rhombohedral ordered Cs<sub>6</sub>OBr<sub>2.5</sub>Cl<sub>1.5</sub> (R32, No. 155) / DFT-PBE / electron effective mass 0.38 m_e
Zr4C3N (Pm-3m) / DFT-PBEsol / bulk modulus 246 GPa
B20 AuBe, (001) surface, 9.3-Å-thick slab / PBEsol+D3(BJ) / work function 4.33 eV
monoclinic In<sub>2</sub>Ga<sub>3</sub>AlSb<sub>4</sub>As<sub>2</sub> (Cm, No. 8) / DFT-HSE06 (remark: doubtful: it includes the strain energy of another functional's geometry) / energy of mixing from In2Ga3AlAs6 and In2Ga3AlSb6 in the Cm structure 31.92 meV/atom
monoclinic Y<sub>4</sub>HfTi<sub>2</sub>SnO<sub>14</sub> (C2/m, No. 12) / DFT-r2SCAN / mean distance from Ti to its 6 nearest neighbours 1.963 Å / mean distance from Hf to its 6 nearest neighbours 2.058 Å
trigonal ordered Mg<sub>0.25</sub>Hg<sub>0.25</sub>Zn<sub>0.5</sub>O (P3m1, No. 156), (11-20) surface, 5.0-Å-thick slab / WC (remark: doubtful: it includes the strain energy of another functional's geometry) / surface energy 1.05 J/m2
rock-salt titanium nitride, (110) surface, 8.9-Å-thick slab / DFT (LDA) / work function 3.40 eV [observed: TiN (Fm-3m): work function = 4.7 eV]
orthorhombic Sn<sub>3</sub>GeSi<sub>2</sub> (Imm2, No. 44), (010) surface, film thickness: 8.6 Å, termination: H / DFT-PBE / distance between the film's outermost nuclei other than H 6.439 Å / shortest distance between two atoms other than H 2.497 Å
hexagonal-diamond germanium (P6<sub>3</sub>/mmc, No. 194), (10-10) surface, film thickness: 3.5 Å, termination: H / DFT-PBEsol / distance between the film's outermost nuclei other than H 1.071 Å / shortest distance between two atoms other than H 2.425 Å
tetragonal ordered Mo<sub>0.5</sub>W<sub>0.5</sub>S<sub>3</sub> (P4cc, No. 103) / r2SCAN+D3(BJ) (remark: doubtful: the cell and its end members may not have kept one structure) / energy of mixing from WS3 and MoS3 in the P4/ncc structure -0.360 meV/atom
trigonal lithium indium telluride (P3m1, No. 156), neutral missing tellurium atom (V<sub>Te</sub>) (next to 1 In and 3 Li), supercell size: 36 atoms, reference: pure elements / DFT-PBE / formation energy 0.84 eV
tetragonal lithium scandate (P4<sub>1</sub>2<sub>1</sub>2, No. 92), (001) surface, 9.9-Å-thick slab / DFT (LDA) / ionization potential 5.35 eV
monoclinic In<sub>2</sub>GaAl<sub>3</sub>Sb<sub>6</sub> (C2, No. 5) / DFT-r2SCAN (remark: doubtful: it includes the strain energy of another functional's geometry) / formation energy -0.24 eV/atom
orthorhombic strontium chloride (Pnnm, No. 58), (100) surface, 13.2-Å-thick slab / DFT-r2SCAN / ionization potential 7.79 eV
YCrO3 (Pnma) / DFT-PBEsol (remark: not the ground state) / volume 10.8 Å³/atom
tetragonal Fe<sub>3</sub>Co<sub>2</sub>Pt (P4/mmm, No. 123), (110) surface, 3.9-Å-thick slab / DFT-r2SCAN / magnetic moment 2.24 μB/atom